Simulation summary

rev-vdW-DF2 run on SiH4 on Mo(110) bearing a (2×1) half layer of O at threefold sites, molecularly adsorbed at 0.89 per nm² (remark: at best metastable, as a reacted form is lower in r2SCAN+rVV10) finished: shortest bond length between an H atom of the adsorbate and an Mo atom of the surface = 2.01 Å